A palladium dopant on a silicon site (PdSi) in 4H-SiC in P6<sub>3</sub>mc, #186 (polytype 4H, site Si_h, q = +2, N<sub>def</sub> = 1E20 cm^-3, carrier scattering excluded, direction-averaged) was studied in PBEsol (partly with r2SCAN force constants) + T-matrix and Boltzmann transport (remark: the same calculation in r2SCAN missed its lab check on dopants that give free carriers; the defect's scattering is probably a little low; from a small supercell, whose images affect the defect strongly), where its 300 K lattice thermal conductivity with phonon MFPs boundary-limited to 20 nm equals 24.1 W/m·K, its 300 K lattice thermal conductivity with phonon MFPs boundary-limited to 100 nm equals 50.0 W/m·K and its 300 K lattice thermal conductivity with phonon MFPs boundary-limited to 1000 nm equals 80.6 W/m·K.
Within r2SCAN + T-matrix and Boltzmann transport, interstitial Pt in beta-Si3N4 in P63/m (neutral, 1e20 defects/cm³) (remark: this method missed its lab check; may not be converged in the phonon mesh; the change in the bonds probably reaches beyond the atoms calculated; this method makes the pure crystal's conductivity far too high) is found to have a 300 K lattice thermal conductivity k<sub>⊥c</sub> of 72.1 W/m·K and a lattice contribution to the thermal conductivity in the c direction at room temperature of 165 W/m·K.
Within r2SCAN + T-matrix and Boltzmann transport, a vanadium dopant on a magnesium site in MgO (charge state +1, 2 unpaired electrons, free-carrier scattering neglected, defect concentration 1 × 10²⁰ cm⁻³) (remark: this method missed its lab check on dopants that give free carriers; the defect's scattering is probably a little low; leaves out scattering by the defect's spin or reorientation) is found to have a 300 K lattice thermal conductivity with phonon MFPs boundary-limited to 20 nm of 18.1 W/m·K, a 300 K lattice thermal conductivity with phonon MFPs boundary-limited to 100 nm of 29.3 W/m·K and a 300 K lattice thermal conductivity with phonon MFPs boundary-limited to 1000 nm of 39.6 W/m·K.
A selenium dopant on an oxygen site (SeO) in rutile SnO<sub>2</sub> (charge state 0, optimized geometry with off-center Se, directional average) was studied in HSE06 (partly with r2SCAN force constants) + T-matrix and Boltzmann transport (remark: the same calculation in r2SCAN missed its lab check), where its lattice thermal conductivity κ<sub>L</sub> (300 K, 1e17 defects/cm³) equals 47.7 W/m·K, its κ<sub>L</sub> at room temperature with 1 × 10¹⁸ defects/cm³ equals 47.4 W/m·K, its lattice thermal conductivity κ<sub>l</sub> (300 K, 1e19 defects/cm³) equals 45.0 W/m·K, its lattice thermal conductivity at room temperature for a defect concentration of 1 × 10²⁰ cm⁻³ equals 32.8 W/m·K and its lattice thermal conductivity at room temperature for a defect concentration of 1 × 10²¹ cm⁻³ equals 15.0 W/m·K.